Crystal, Case, Method, Remark, Result
amorphous ternary oxide containing gallium and zinc in a mole ratio of 1 to 1, "Ga atom (bonded to 4 O; 3.09 Å from the defect) at an O vacancy (charge 0; the missing O was bonded to 2 Ga and 1 Zn; nearest metals Zn at 1.4 Å, Ga at 1.7 Å, Ga at 3.0 Å, Ga at 3.1 Å and Ga at 3.4 Å)", HSE06 on r²SCAN geometries, such values missed their lab check; a learned potential made the glass, ⁷¹Ga quadrupole coupling C_Q (eQV_zz/h) 21.6 MHz
a-Ga2O3, "Ga atom (bonded to 4 O at 1.82 to 1.86 Å) (the higher in coupling of 2 such), no defects, quench #8", r²SCAN, such values missed their lab check; a learned potential made the glass, ⁷¹Ga quadrupole coupling C_Q (eQV_zz/h) -11.6 MHz; η (EFG) 0.69
amorphous InGaZnO_x (In/Ga/Zn molar ratio 1/1/2), "Ga atom (bonded to 4 O; 2.99 Å from the defect) at interstitial H (charge -1; as H on metal; nearest metals Zn at 1.6 Å, Zn at 1.9 Å, Ga at 2.5 Å, Zn at 2.6 Å and Ga at 3.0 Å)", LAK on r²SCAN geometries, such values missed their lab check; a learned potential made the glass; usually not the lowest form at this charge, ⁷¹Ga quadrupole coupling C_Q (eQV_zz/h) -11.1 MHz
amorphous InGaZnO_x (In/Ga/Zn molar ratio 3/2/1), "Ga atom (with a share of the trapped electrons; neighbours O at 1.88, 1.91 and 1.93 Å; nearest metal In at 2.96 Å; 1.59 Å from the defect) at an O vacancy (charge 0; the missing O was bonded to 3 In and 1 Ga; nearest metals Ga at 1.6 Å, In at 2.0 Å, In at 2.6 Å, In at 2.6 Å and In at 3.6 Å)", r²SCAN, "such values missed their lab check; a learned potential made the glass; the sign means little, as η is near 1", ⁷¹Ga quadrupole coupling C_Q (eQV_zz/h) 16.2 MHz; η (EFG) 0.97
amorphous Ga-Zn oxide (Ga:Zn = 2:1), "Ga atom (neighbours O at 1.82, 1.85, 1.89 and 1.92 Å; nearest metal Zn at 2.63 Å; 2.88 Å from the defect) at interstitial H (charge +1; as a hydroxyl; nearest metals Ga at 2.4 Å, Ga at 2.4 Å, Ga at 2.6 Å, Ga at 2.9 Å and Ga at 2.9 Å)", LAK on r²SCAN geometries, "such values missed their lab check; a learned potential made the glass; includes a lasting rearrangement of the glass; the sign means little, as η is near 1", ⁷¹Ga quadrupole coupling C_Q (eQV_zz/h) -23.9 MHz; η (EFG) 0.99
amorphous ternary oxide containing indium and gallium in a mole ratio of 1 to 2, "Ga atom (bonded to 4 O; 3.84 Å from the defect) at an O vacancy (charge +2; the missing O was bonded to 1 In and 2 Ga; nearest metals Ga at 1.7 Å, Ga at 2.0 Å, In at 2.5 Å, Ga at 3.0 Å and Ga at 3.0 Å)", LAK on r²SCAN geometries, "such values missed their lab check; a learned potential made the glass; the sign means little, as η is near 1", ⁷¹Ga quadrupole coupling C_Q (eQV_zz/h) 17.6 MHz
amorphous InGaZnO_x (In/Ga/Zn molar ratio 1/2/1), "Ga atom (bonded to 4 O; 2.95 Å from the defect) at an O vacancy holding two H (charge +2; as one H on metal and a hydroxyl; the missing O was bonded to 2 Ga and 1 Zn; nearest metals Ga at 1.6 Å, Zn at 2.7 Å, Ga at 2.8 Å, Ga at 2.8 Å and Ga at 3.1 Å)", LAK on r²SCAN geometries, such values missed their lab check; a learned potential made the glass, ⁷¹Ga quadrupole coupling C_Q (eQV_zz/h) 11.2 MHz
amorphous ternary oxide containing gallium and zinc in a mole ratio of 5 to 1, "Ga atom (bonded to 4 O and 1 H; to 4 O without the defect; 1.75 Å from the defect) at an O vacancy holding two H (charge 0; as two H on metals; the missing O was bonded to 3 Ga; nearest metals Ga at 1.7 Å, Ga at 1.9 Å, Ga at 2.3 Å, Ga at 3.3 Å and Ga at 3.4 Å)", r²SCAN, such values missed their lab check; a learned potential made the glass, ⁷¹Ga quadrupole coupling C_Q (eQV_zz/h) -18.6 MHz; η (EFG) 0.38
amorphous In-Ga oxide (In:Ga = 1:5), "Ga atom (bonded to 4 O; 3.56 Å from the defect) at interstitial H (charge -1; as H on metal; nearest metals Ga at 1.9 Å, In at 1.9 Å, Ga at 3.0 Å, Ga at 3.2 Å and Ga at 3.5 Å)", LAK on r²SCAN geometries, such values missed their lab check; a learned potential made the glass; usually not the lowest form at this charge, ⁷¹Ga quadrupole coupling C_Q (eQV_zz/h) 20.6 MHz
amorphous In-Ga-Zn oxide (In:Ga:Zn = 1:4:1), "Ga atom (bonded to 4 O; 3.74 Å from the defect) at an O vacancy (charge +2; the missing O was bonded to 3 Ga; nearest metals Ga at 1.6 Å, Ga at 2.3 Å, Ga at 3.0 Å, Ga at 3.2 Å and Ga at 3.3 Å)", HSE06 on r²SCAN geometries, such values missed their lab check; a learned potential made the glass; includes a lasting rearrangement of the glass, ⁷¹Ga quadrupole coupling C_Q (eQV_zz/h) 21.2 MHz
amorphous InGaZnO_x (In/Ga/Zn molar ratio 1/3/2), "Ga atom (bonded to 4 O; 3.66 Å from the defect) at an O vacancy with one H 3.9 Å away (charge -1; as H on metal; the missing O was bonded to 1 Ga and 3 Zn; the metals nearest to the vacant site are Ga at 1.6 Å, Zn at 1.6 Å, Ga at 2.0 Å, Ga at 3.2 Å and Ga at 3.3 Å)", r²SCAN, "such values missed their lab check; a learned potential made the glass; it may ionize in a larger cell; metals trap two of the electrons, and in HSE06 such forms are almost never as stable as charge +1", ⁷¹Ga quadrupole coupling C_Q (eQV_zz/h) 14.1 MHz; η (EFG) 0.56